Computed values

Q: What does r2SCAN give for Hf4P in Pm-3m, No. 221 (remark: without LO-TO splitting)?
A: The highest zone-center phonon is 497 cm-1.

Task: estimate the r2SCAN result for NaLiSc2Te4 in I-4, No. 82 (lattice fixed to that of NaLiGa2Te4) (remark: without LO-TO splitting).
Answer: highest zone-center phonon 332 cm-1